Simulation summary

Calculations on gaseous SnMe3Et (name: ethyltrimethyltin) with binary-encounter-Bethe (BEB) theory on G0W0 levels//ωB97X-D3(BJ) (remark: not checked against measurements) yield a k_ion (Maxwellian electrons, kBT = 2 eV) of 5.4e-16 m³/s, a k_ion (Maxwellian electrons, kBT = 3 eV) of 4.4e-15 m³/s, a k_ion (Maxwellian electrons, kBT = 5 eV) of 2.9e-14 m³/s and a k_ion (Maxwellian electrons, kBT = 10 eV) of 1.5e-13 m³/s.

Calculations on gaseous Ge(OH)2 (name: dihydroxogermanium) with binary-encounter-Bethe (BEB) theory on G0W0 levels//ωB97X-D3(BJ) (remark: not checked against measurements) yield a k_ion (Maxwellian electrons, kBT = 2 eV) of 1.5e-16 m³/s, a k_ion (Maxwellian electrons, kBT = 3 eV) of 1.4e-15 m³/s, a k_ion (Maxwellian electrons, kBT = 5 eV) of 9.2e-15 m³/s and a k_ion (Maxwellian electrons, kBT = 10 eV) of 4.9e-14 m³/s.

Calculations on gaseous Si(O)H (name: hydridooxosilicon) with binary-encounter-Bethe (BEB) theory on G0W0 levels//ωB97X-D3(BJ) (remark: not checked against measurements) yield a k_ion (Maxwellian electrons, kBT = 2 eV) of 1.3e-16 m³/s, a k_ion (Maxwellian electrons, kBT = 3 eV) of 1.1e-15 m³/s, a k_ion (Maxwellian electrons, kBT = 5 eV) of 7.3e-15 m³/s and a k_ion (Maxwellian electrons, kBT = 10 eV) of 3.8e-14 m³/s.

With binary-encounter-Bethe (BEB) theory on G0W0 levels//ωB97X-D3(BJ), we obtain for gaseous SiCl2 (name: silicon dichloride) (remark: not checked against measurements) a k_ion (Maxwellian electrons, kBT = 2 eV) of 2.5e-16 m³/s, a k_ion (Maxwellian electrons, kBT = 3 eV) of 2.2e-15 m³/s, a k_ion (Maxwellian electrons, kBT = 5 eV) of 1.5e-14 m³/s and a k_ion (Maxwellian electrons, kBT = 10 eV) of 7.7e-14 m³/s.

Calculations on gaseous NClBr2 (name: dibromochloroamine) with binary-encounter-Bethe (BEB) theory on G0W0 levels//ωB97X-D3(BJ) (remark: not checked against measurements) yield a k_ion (Maxwellian electrons, kBT = 2 eV) of 3.7e-16 m³/s, a k_ion (Maxwellian electrons, kBT = 3 eV) of 3.1e-15 m³/s, a k_ion (Maxwellian electrons, kBT = 5 eV) of 2e-14 m³/s and a k_ion (Maxwellian electrons, kBT = 10 eV) of 1e-13 m³/s.

With binary-encounter-Bethe (BEB) theory on G0W0 levels//ωB97X-D3(BJ), we obtain for gaseous SnCl(OH)2 (name: chlorodihydroxotin) (remark: not checked against measurements) a k_ion (Maxwellian electrons, kBT = 2 eV) of 2.3e-16 m³/s, a k_ion (Maxwellian electrons, kBT = 3 eV) of 2e-15 m³/s, a k_ion (Maxwellian electrons, kBT = 5 eV) of 1.4e-14 m³/s and a k_ion (Maxwellian electrons, kBT = 10 eV) of 7.5e-14 m³/s.

With binary-encounter-Bethe (BEB) theory on Hartree-Fock orbitals with an ωB97M-V threshold, we obtain for gaseous Fe(CO)3(PH3) (name: tricarbonyl(phosphine)iron) (remark: not checked against measurements; a ground state's spin is unsure) a k_ion (Maxwellian electrons, kBT = 2 eV) of 6.1e-16 m³/s, a k_ion (Maxwellian electrons, kBT = 3 eV) of 3.2e-15 m³/s and a k_ion (Maxwellian electrons, kBT = 5 eV) of 1.7e-14 m³/s.

With binary-encounter-Bethe (BEB) theory on Hartree-Fock orbitals with an ωB97M-V threshold, we obtain for gaseous WCl5(OSiMe3) (name: pentachloro(trimethylsiloxo)tungsten) (remark: not checked against measurements) a k_ion (Maxwellian electrons, kBT = 2 eV) of 4.9e-16 m³/s, a k_ion (Maxwellian electrons, kBT = 3 eV) of 4.8e-15 m³/s, a k_ion (Maxwellian electrons, kBT = 5 eV) of 3.6e-14 m³/s and a k_ion (Maxwellian electrons, kBT = 10 eV) of 2e-13 m³/s.

With binary-encounter-Bethe (BEB) theory on Hartree-Fock orbitals with an ωB97M-V threshold, we obtain for gaseous GaMe3(py) (name: trimethyl(pyridine)gallium) (remark: not checked against measurements) a k_ion (Maxwellian electrons, kBT = 2 eV) of 7e-16 m³/s, a k_ion (Maxwellian electrons, kBT = 3 eV) of 5.2e-15 m³/s, a k_ion (Maxwellian electrons, kBT = 5 eV) of 3.2e-14 m³/s and a k_ion (Maxwellian electrons, kBT = 10 eV) of 1.6e-13 m³/s.